First-principles data

With G₀W₀@r2SCAN (with r2SCAN's spin-orbit coupling added), we obtain for In2AsP [P-4m2] a theoretical G0W0+SOC direct band gap of 0.74 eV and a theoretical minimum direct gap minus fundamental gap from G0W0 with spin-orbit coupling of 0.00 eV. Calculations on a (112)-oriented ZrNi2Si2 surface [I4/mmm] (no spin) with DFT-r2SCAN yield a work function of 4.7 eV.